DFT results

Crystal	Case	Functional	Remark	Result
AlH2(N(CH3)3)* → AlH(N(CH3)3)* + H* on Ru(0001)	-	harmonic transition-state theory on r2SCAN+rVV10//rev-vdW-DF2	the same calculation in rev-vdW-DF2 missed its lab check on barriers	log10(k_f/s⁻¹) at 200 °C 12.7; log10(k_f/s⁻¹) at 300 °C 12.8; log10(k_f/s⁻¹) at 400 °C 13.0; 300 °C reverse rate constant per site at unit coverages, log10(k/s⁻¹) 12.5
uncovered Cu(111) surface	reaction F* + H* → HF (ligand's removal by adsorbed hydrogen; following HF → F* + H*), cell cross-section 0.88 nm² parallel to the surface	r2SCAN+rVV10	not checked against measurements	ΔE_rxn (separated products) 0.74 eV; ΔE_rxn (adsorbed products, before desorption) 0.54 eV; desorption energy of the gas-phase product 0.20 eV
gaseous Ir(OAc)2⁻	singlet, anion of: bis(acetato)iridium	r2SCAN-D4//ωB97X-D3(BJ)	-	E(triplet) − E(singlet) 0.20 eV
one F atom replacing one O atom in a-Ga2O3	on a threefold-coordinated O site with Ga neighbors at 1.81, 1.87 and 1.92 Å in the pristine host	DD-PBE0	a learned potential made the glass; not checked against measurements; one site in one model; includes a lasting rearrangement of the glass	E_CBM - E(-1/+1) 0.63 eV